amorphous InGaZnO4 quenched at 3 K/ps, O atom (neighbours Ga at 1.88 Å (which has 4 O), Ga at 1.90 Å (4 O), In at 2.24 Å (5 O), Zn at 2.45 Å (5 O)), non-defective cell, melt-quench realization 1, spectrum broadened by 1 eV, photon energies calibrated using the experimental ZnO peak / r2SCAN with half a core hole (remark: not checked against measurements; a learned potential made the glass) / O K-edge absorption cross section at the 1st of 5 peaks 1.02 Mb / σ_peak (O K-edge, 2nd of 5 peaks) 1.04 Mb / O K-edge absorption cross section at the 3rd of 5 peaks 1.03 Mb / photoabsorption cross-section σ at O K-edge peak 4 of 5 0.59 Mb / photoabsorption cross-section σ at O K-edge peak 5 of 5 0.44 Mb
amorphous phase of In-Ga-Zn-O with 4:2:3 cation stoichiometry, O atom (neighbours Ga at 1.78 Å (which has 4 O), In at 2.05 Å (5 O)), non-defective cell, melt-quench realization 4, spectrum broadened by 1 eV, photon energies calibrated using the experimental ZnO peak / r2SCAN with half a core hole (remark: not checked against measurements; a learned potential made the glass) / O K-edge absorption cross section at the 1st of 3 peaks 1.14 Mb / σ_peak (O K-edge, 2nd of 3 peaks) 0.95 Mb / O K-edge absorption cross section at the 3rd of 3 peaks 0.48 Mb
amorphous phase of In-Ga-Zn-O with 1:3:6 cation stoichiometry, O atom (neighbours Ga at 1.85 Å (which has 4 O), Zn at 2.01 Å (4 O), Zn at 2.04 Å (3 O), Zn at 2.29 Å (4 O); 3.11 Å from the defect) at an O vacancy (charge 0; the missing O was bonded to 1 In and 2 Zn; nearest metals Zn at 1.6 Å, Zn at 1.7 Å, In at 1.9 Å, Zn at 3.0 Å and Zn at 3.0 Å), convolved with a 1 eV broadening function, energies calibrated on the observed peak of ZnO / r2SCAN with a full core hole (remark: not checked against measurements; a learned potential made the glass) / O K-edge absorption cross section at the 1st of 3 peaks 1.08 Mb / σ_peak (O K-edge, 2nd of 3 peaks) 1.01 Mb / O K-edge absorption cross section at the 3rd of 3 peaks 0.54 Mb
amorphous In-Ga-Zn oxide (In:Ga:Zn = 5:1:6), O atom (neighbours Zn at 1.95 Å (which has 4 O), Zn at 1.98 Å (4 O), Zn at 1.99 Å (3 O), Zn at 2.00 Å (4 O); 2.34 Å from the defect) at an O vacancy (charge 0; the missing O was bonded to 1 In and 3 Zn; nearest metals In at 1.5 Å, Zn at 1.8 Å, Zn at 1.9 Å, Zn at 2.6 Å and Zn at 3.0 Å), 1 eV broadening, energy scale calibrated to ZnO's measured peak / r2SCAN with half a core hole (remark: not checked against measurements; a learned potential made the glass) / O K-edge absorption cross section at the 1st of 2 peaks 1.35 Mb / σ_peak (O K-edge, 2nd of 2 peaks) 0.59 Mb
amorphous Ga2O3 (a-Ga2O3), O atom (of a hydroxyl; neighbours Ga at 1.96 Å (which has 4 O), Ga at 2.15 Å (6 O), Ga at 2.25 Å (5 O); H at 0.979 Å; 0.98 Å from the defect) at interstitial H (charge +1; as a hydroxyl; nearest metals Ga at 2.5 Å, Ga at 2.7 Å, Ga at 2.8 Å, Ga at 2.8 Å and Ga at 2.8 Å), convolved with a 1 eV broadening function, energies calibrated on the observed peak of ZnO / r2SCAN with half a core hole (remark: not checked against measurements; a learned potential made the glass) / O K-edge absorption cross section at the 1st of 5 peaks 1.18 Mb / σ_peak (O K-edge, 2nd of 5 peaks) 1.31 Mb / O K-edge absorption cross section at the 3rd of 5 peaks 1.19 Mb / photoabsorption cross-section σ at O K-edge peak 4 of 5 1.17 Mb / photoabsorption cross-section σ at O K-edge peak 5 of 5 0.56 Mb
amorphous phase of In-Ga-Zn-O with 1:1:4 cation stoichiometry, O atom (neighbours Ga at 1.81 Å (which has 4 O), Zn at 1.86 Å (4 O), Zn at 2.03 Å (5 O)), non-defective cell, melt-quench realization 1, spectrum broadened by 1 eV, photon energies calibrated using the experimental ZnO peak / LAK with a full core hole on r2SCAN geometries (remark: not checked against measurements; a learned potential made the glass) / O K-edge absorption cross section at the 1st of 3 peaks 1.15 Mb / σ_peak (O K-edge, 2nd of 3 peaks) 0.70 Mb / O K-edge absorption cross section at the 3rd of 3 peaks 0.44 Mb
In-Zn-O in the amorphous phase (In:Zn at. ratio 1:3), O atom (neighbours Zn at 1.88 Å (which has 4 O), Zn at 1.91 Å (4 O), Zn at 1.96 Å (4 O)), non-defective cell, melt-quench realization 1, spectrum broadened by 1 eV, photon energies calibrated using the experimental ZnO peak / r2SCAN with a full core hole (remark: not checked against measurements; a learned potential made the glass) / O K-edge absorption cross section at the 1st of 2 peaks 1.04 Mb / σ_peak (O K-edge, 2nd of 2 peaks) 0.68 Mb
amorphous In-Ga-Zn oxide (In:Ga:Zn = 2:1:2), O atom (neighbours In at 2.07 Å (which has 5 O), In at 2.13 Å (5 O), In at 2.15 Å (5 O), Zn at 2.20 Å (4 O)), defect-free, quenched sample 3, 1 eV broadening, energy scale calibrated to ZnO's measured peak / r2SCAN with a full core hole (remark: not checked against measurements; a learned potential made the glass) / O K-edge absorption cross section at the 1st of 3 peaks 1.22 Mb / σ_peak (O K-edge, 2nd of 3 peaks) 0.68 Mb / O K-edge absorption cross section at the 3rd of 3 peaks 0.65 Mb
amorphous phase of In-Ga-Zn-O with 5:1:3 cation stoichiometry, O atom (neighbours Zn at 1.94 Å (which has 4 O), In at 2.19 Å (6 O), In at 2.22 Å (6 O), In at 2.22 Å (6 O)), non-defective cell, melt-quench realization 3, spectrum broadened by 1 eV, photon energies calibrated using the experimental ZnO peak / r2SCAN with half a core hole (remark: not checked against measurements; a learned potential made the glass) / O K-edge absorption cross section at the 1st of 3 peaks 0.82 Mb / σ_peak (O K-edge, 2nd of 3 peaks) 0.93 Mb / O K-edge absorption cross section at the 3rd of 3 peaks 0.93 Mb
amorphous In-Ga oxide (In:Ga = 3:1), O atom (neighbours Ga at 1.86 Å (which has 4 O), Ga at 1.92 Å (5 O), In at 2.14 Å (6 O)), defect-free, quenched sample 2, 1 eV broadening, energy scale calibrated to ZnO's measured peak / r2SCAN with half a core hole (remark: not checked against measurements; a learned potential made the glass) / O K-edge absorption cross section at the 1st of 5 peaks 1.02 Mb / σ_peak (O K-edge, 2nd of 5 peaks) 0.85 Mb / O K-edge absorption cross section at the 3rd of 5 peaks 0.78 Mb / photoabsorption cross-section σ at O K-edge peak 4 of 5 0.79 Mb / photoabsorption cross-section σ at O K-edge peak 5 of 5 0.54 Mb
amorphous phase of In-Ga-Zn-O with 1:2:1 cation stoichiometry, O atom (neighbours Ga at 1.81 Å (which has 4 O), In at 2.10 Å (5 O), In at 2.19 Å (6 O); 2.87 Å from the defect) at an O vacancy (charge +2; the missing O was bonded to 1 In, 1 Ga and 1 Zn; nearest metals Zn at 2.1 Å, Ga at 2.7 Å, In at 2.9 Å, Zn at 3.4 Å and Ga at 3.5 Å), convolved with a 1 eV broadening function, energies calibrated on the observed peak of ZnO / r2SCAN with a full core hole (remark: not checked against measurements; a learned potential made the glass; includes a lasting rearrangement of the glass) / O K-edge absorption cross section at the 1st of 3 peaks 1.00 Mb / σ_peak (O K-edge, 2nd of 3 peaks) 0.92 Mb / O K-edge absorption cross section at the 3rd of 3 peaks 0.34 Mb
amorphous In2O3, O atom (neighbours In at 2.14 Å (which has 6 O), In at 2.21 Å (6 O), In at 2.31 Å (6 O), In at 2.31 Å (6 O)), defect-free, quenched sample 3, 1 eV broadening, energy scale calibrated to ZnO's measured peak / LAK with a full core hole on r2SCAN geometries (remark: not checked against measurements; a learned potential made the glass) / O K-edge absorption cross section at the 1st of 2 peaks 0.97 Mb / σ_peak (O K-edge, 2nd of 2 peaks) 0.94 Mb
amorphous phase of In-Ga-Zn-O with 3:1:2 cation stoichiometry, O atom (neighbours Ga at 1.90 Å (which has 4 O), Zn at 1.96 Å (3 O), Zn at 2.08 Å (4 O), In at 2.26 Å (5 O); 2.98 Å from the defect) at an O vacancy (charge +2; the missing O was bonded to 1 In and 2 Zn; nearest metals Zn at 2.2 Å, In at 2.6 Å, Zn at 2.9 Å, Zn at 3.2 Å and In at 3.2 Å), convolved with a 1 eV broadening function, energies calibrated on the observed peak of ZnO / r2SCAN with half a core hole (remark: not checked against measurements; a learned potential made the glass) / O K-edge absorption cross section at the 1st of 2 peaks 1.15 Mb / σ_peak (O K-edge, 2nd of 2 peaks) 1.21 Mb
amorphous phase of In-Ga-Zn-O with 2:1:1 cation stoichiometry, O atom (neighbours In at 2.08 Å (which has 5 O), In at 2.11 Å (6 O), In at 2.14 Å (5 O)), non-defective cell, melt-quench realization 1, spectrum broadened by 1 eV, photon energies calibrated using the experimental ZnO peak / LAK with a full core hole on r2SCAN geometries (remark: not checked against measurements; a learned potential made the glass) / O K-edge absorption cross section at the 1st of 2 peaks 1.18 Mb / σ_peak (O K-edge, 2nd of 2 peaks) 0.52 Mb
amorphous In-Zn oxide (In:Zn = 1:1), O atom (neighbours Zn at 2.00 Å (which has 4 O), Zn at 2.04 Å (4 O), In at 2.11 Å (5 O), In at 2.29 Å (5 O)), defect-free, quenched sample 4, 1 eV broadening, energy scale calibrated to ZnO's measured peak / r2SCAN with a full core hole (remark: not checked against measurements; a learned potential made the glass) / O K-edge absorption cross section at the 1st of 3 peaks 1.00 Mb / σ_peak (O K-edge, 2nd of 3 peaks) 0.67 Mb / O K-edge absorption cross section at the 3rd of 3 peaks 0.57 Mb
amorphous In-Ga-Zn oxide (In:Ga:Zn = 3:1:1), O atom (neighbours Ga at 1.91 Å (which has 5 O), Ga at 2.08 Å (5 O), In at 2.18 Å (6 O), In at 2.19 Å (6 O)), defect-free, quenched sample 1, 1 eV broadening, energy scale calibrated to ZnO's measured peak / r2SCAN with half a core hole (remark: not checked against measurements; a learned potential made the glass) / O K-edge absorption cross section at the 1st of 2 peaks 1.15 Mb / σ_peak (O K-edge, 2nd of 2 peaks) 1.26 Mb
amorphous In-Ga oxide (In:Ga = 1:1), O atom (neighbours Ga at 1.90 Å (which has 5 O), Ga at 2.01 Å (5 O), Ga at 2.07 Å (5 O), In at 2.26 Å (6 O)), defect-free, quenched sample 1, 1 eV broadening, energy scale calibrated to ZnO's measured peak / LAK with a full core hole on r2SCAN geometries (remark: not checked against measurements; a learned potential made the glass) / O K-edge absorption cross section at the 1st of 5 peaks 1.13 Mb / σ_peak (O K-edge, 2nd of 5 peaks) 0.71 Mb / O K-edge absorption cross section at the 3rd of 5 peaks 0.77 Mb / photoabsorption cross-section σ at O K-edge peak 4 of 5 0.78 Mb / photoabsorption cross-section σ at O K-edge peak 5 of 5 0.39 Mb
amorphous In-Ga-Zn oxide (In:Ga:Zn = 1:1:2), O atom (neighbours Ga at 1.83 Å (which has 4 O), Ga at 1.96 Å (5 O), Zn at 2.00 Å (4 O)), defect-free, quenched sample 1, 1 eV broadening, energy scale calibrated to ZnO's measured peak / r2SCAN with half a core hole (remark: not checked against measurements; a learned potential made the glass) / O K-edge absorption cross section at the 1st of 4 peaks 1.20 Mb / σ_peak (O K-edge, 2nd of 4 peaks) 0.75 Mb / O K-edge absorption cross section at the 3rd of 4 peaks 0.85 Mb / photoabsorption cross-section σ at O K-edge peak 4 of 4 0.60 Mb
amorphous phase of In-Ga-Zn-O with 1:3:2 cation stoichiometry, O atom (neighbours Ga at 1.82 Å (which has 4 O), Ga at 1.83 Å (4 O), Zn at 2.06 Å (4 O); 3.9 Å from the defect) at an O vacancy (charge 0; the missing O was bonded to 1 In, 1 Ga and 1 Zn; nearest metals Zn at 1.7 Å, In at 2.0 Å, Ga at 2.6 Å, Zn at 3.2 Å and Ga at 3.6 Å), convolved with a 1 eV broadening function, energies calibrated on the observed peak of ZnO / r2SCAN with half a core hole (remark: not checked against measurements; a learned potential made the glass) / O K-edge absorption cross section at the 1st of 3 peaks 0.88 Mb / σ_peak (O K-edge, 2nd of 3 peaks) 1.37 Mb / O K-edge absorption cross section at the 3rd of 3 peaks 0.72 Mb
amorphous phase of In-Ga-Zn-O with 2:2:1 cation stoichiometry, O atom (neighbours Ga at 1.85 Å (which has 4 O), Ga at 1.85 Å (4 O), In at 2.15 Å (5 O)), non-defective cell, melt-quench realization 4, spectrum broadened by 1 eV, photon energies calibrated using the experimental ZnO peak / LAK with a full core hole on r2SCAN geometries (remark: not checked against measurements; a learned potential made the glass) / O K-edge absorption cross section at the 1st of 3 peaks 1.01 Mb / σ_peak (O K-edge, 2nd of 3 peaks) 0.69 Mb / O K-edge absorption cross section at the 3rd of 3 peaks 0.41 Mb
amorphous phase of In-Ga-Zn-O with 10:1:1 cation stoichiometry, O atom (neighbours Zn at 1.94 Å (which has 4 O), In at 2.03 Å (4 O), In at 2.03 Å (6 O)), quench 4, defect-free, rearranged to lower energy, 1 eV broadening, energies calibrated to expt. ZnO peak / r2SCAN with half a core hole (remark: not checked against measurements; a learned potential made the glass) / O K-edge absorption cross section at the 1st of 2 peaks 0.84 Mb / σ_peak (O K-edge, 2nd of 2 peaks) 1.08 Mb